Simulation summary

bare (111) face of copper, reaction C5H9O2* + H2O → tBuCOOH + OH* at a full inhibitor layer of pivalic acid (bound by tBuCOOH → C5H9O2* + ½ H2; 3.4 per nm²), 1.48 nm² surface unit cell, gas-phase pressure of 10 Pa / transition-state theory on optB88-vdW//r2SCAN+rVV10 (remark: r2SCAN+rVV10 missed its lab check on layers' densities and losses) / Arrhenius desorption energy E_des of the gaseous product, T = 250 °C: 1.03 eV / decadic logarithm of the rate constant for release of the gaseous product from the surface in s⁻¹ at 250 °C: 7.9
a-Si3N4 surface bearing 4.3 NH2 groups and 4.3 NH groups per nm², reaction N-H* + RuCp2 → N-Ru(C5H5)* + CpH (RuCp2 = bis(cyclopentadienyl)ruthenium), 1.16 nm² surface unit cell, gas-phase pressure of 10 Pa / transition-state theory on HSE06-D3(BJ)//r2SCAN+rVV10 (remark: not checked against measurements; its edge-sharing tetrahedra may be unusually reactive; one patch of a glass that a learned potential made; the slab has a lower form) / Arrhenius desorption energy E_des of the gaseous product, T = 250 °C: 0.69 eV / decadic logarithm of the rate constant for release of the gaseous product from the surface in s⁻¹ at 250 °C: 11.8
methylated a-SiO2 (SiOCH model) with 2.8 Si-CH3 and 1.4 OH per nm², reaction O-H* + Ta(NtBu)(NMe2)3 → O-Ta(NtBu)(NMe2)2* + HNMe2 (Ta(NtBu)(NMe2)3 = (tert-butylimido)tris(dimethylamido)tantalum), 1.45 nm² surface unit cell, gas-phase pressure of 10 Pa / transition-state theory on r2SCAN+rVV10 (remark: not checked against measurements; an upper limit; one patch of a glass that a learned potential made; the slab may have a lower form) / Arrhenius desorption energy E_des of the gaseous product, T = 250 °C: 0.54 eV / log10 of the prefactor of desorption of the gaseous product in s⁻¹ at 250 °C: 18.2 / decadic logarithm of the rate constant for release of the gaseous product from the surface in s⁻¹ at 250 °C: 13.0
a-HfO2 with an OH site density of 6.7 sites/nm², reaction O-H* + MoO2Cl2 → O-MoO2Cl* + HCl at a full inhibitor layer of trimethoxy(propyl)silane (bound by Si(nPr)(OMe)3 + H* → SiC5H13O2* + CH4O; 2.5 per nm²), less one molecule per cell,, 1.19 nm² surface unit cell, gas-phase pressure of 10 Pa / transition-state theory on optB88-vdW//r2SCAN+rVV10 (remark: not checked against measurements; one patch of a glass that a learned potential made; the separated products may be too high; with estimated vibrations) / Arrhenius desorption energy E_des of the gaseous product, T = 400 °C: 0.38 eV / decadic logarithm of the rate constant for release of the gaseous product from the surface in s⁻¹ at 400 °C: 12.9
a-Ta2O5 with an OH site density of 4.7 sites/nm², reaction O-H* + HfCp(OMe)3 → O-Hf(C5H5)(OMe)2* + MeOH (HfCp(OMe)3 = (cyclopentadienyl)trimethoxohafnium), 1.27 nm² surface unit cell, gas-phase pressure of 10 Pa / transition-state theory on rev-vdW-DF2//r2SCAN+rVV10 (remark: not checked against measurements; one patch of a glass that a learned potential made; the slab has a lower form; with estimated vibrations) / Arrhenius desorption energy E_des of the gaseous product, T = 250 °C: 0.83 eV / decadic logarithm of the rate constant for release of the gaseous product from the surface in s⁻¹ at 250 °C: 11.7
a-Al2O3 with an OH site density of 7.2 sites/nm², reaction [C6H6N]* + Mo(C6H6)2 → [C6H6N]Mo(C6H6)* + C6H6 at a full inhibitor layer of aniline (bound by aniline + OH* → C6H6N* + H2O; 4.5 per nm²), 1.11 nm² surface unit cell, gas-phase pressure of 10 Pa / transition-state theory on optB88-vdW//r2SCAN+rVV10 (remark: not checked against measurements; one patch of a glass that a learned potential made; the slab has a lower form; with estimated vibrations) / Arrhenius desorption energy E_des of the gaseous product, T = 250 °C: 0.33 eV / decadic logarithm of the rate constant for release of the gaseous product from the surface in s⁻¹ at 250 °C: 11.9
hydroxylated ZrO2(-111) in the monoclinic phase, with 4.5 bridging OH/nm², reaction Ru(PhEt)(Et-chd) → Ru(PhEt)* + Et-chd (Ru(PhEt)(Et-chd) = (1-ethyl-1,4-cyclohexadiene)(ethylbenzene)ruthenium), 1.33 nm² surface unit cell, gas-phase pressure of 10 Pa / transition-state theory on HSE06-D3(BJ)//r2SCAN+rVV10 (remark: not checked against measurements; a structure isn't fully relaxed; with estimated vibrations) / Arrhenius desorption energy E_des of the gaseous product, T = 250 °C: 0.64 eV / decadic logarithm of the rate constant for release of the gaseous product from the surface in s⁻¹ at 250 °C: 8.6
a-TiO2 with an OH site density of 4.1 sites/nm², reaction O-H* + HfCl4 → O-HfCl3* + HCl at a full inhibitor layer of butanethiol (bound by BuSH + OH* → C4H9S* + H2O; 2.7 per nm²), 1.46 nm² surface unit cell, gas-phase pressure of 10 Pa / transition-state theory on rev-vdW-DF2//r2SCAN+rVV10 (remark: not checked against measurements; one patch of a glass that a learned potential made; with estimated vibrations) / Arrhenius desorption energy E_des of the gaseous product, T = 250 °C: 0.46 eV / decadic logarithm of the rate constant for release of the gaseous product from the surface in s⁻¹ at 250 °C: 11.4